HSE06-D3(BJ)//r2SCAN+rVV10 with a ωB97M-V cluster correction gives the etch step (*O)ZrF3 + HCl(g) → *OH + ZrClF3(g) (HCl breaking the last Zr-O back bond; once the site has reacted with 2 HF; Zr in place of the reacting Si atom; the site also has a dative bond to *OH) on α-cristobalite SiO2(101) at a single-silanol coverage of 4.9 groups/nm² (computational cell spanning 1.63 nm² in the surface plane) (remark: not checked against measurements) a ΔE_ads prior to reaction (< 0 when bound) of -0.32 eV, an energy of the separated products relative to the separated reactants of 1.31 eV, a ΔE_rxn from isolated reactants to adsorbed products (before desorption) of -0.28 eV and a desorption energy of the gas-phase product of 1.59 eV.

HSE06-D3(BJ)//r2SCAN+rVV10 with a ωB97M-V cluster correction predicts that the etch step (*Si)SiF3 + Br(g) → *Si• + SiBrF3(g) (Br• breaking the last Si-Si back bond; once the site has reacted with 2 F2) on Si(110), with one F on each top Si atom (1.25 nm² cell) (remark: not checked against measurements; without the halogen atom's spin-orbit coupling) has a ΔE_ads before reaction (negative if bound) of -0.16 eV.

HSE06-D3(BJ)//r2SCAN+rVV10 with a CCSD(T) cluster correction predicts that the etch step (*Ge)GeH2F + H2O(g) → *GeH + GeH2F(OH)(g) (H2O breaking the last Ge-Ge back bond) on H-covered Ge(111) with one adatom bound to each topmost Ge (computational cell spanning 1.25 nm² in the surface plane) (remark: not checked against measurements) has a ΔE_ads prior to reaction (< 0 when bound) of -0.27 eV, an energy of the separated products relative to the separated reactants of 0.31 eV, a ΔE_rxn from isolated reactants to adsorbed products (before desorption) of 0.08 eV and a desorption energy of the gas-phase product of 0.23 eV.

RPBE//r2SCAN+rVV10 gives the etch step (*N)2(*NH)SiF + FNO(g) → (*N)2SiF2 + *NH(NO) (FNO breaking the Si-N back bond (to *NH)) on β-Si3N4(0001) with 6.0 F and 6.0 NH per nm² (1.50 nm² cell) (remark: not checked against measurements) a ΔE_ads prior to reaction (< 0 when bound) of 0.08 eV and a product energy relative to the separated reactants of 1.83 eV.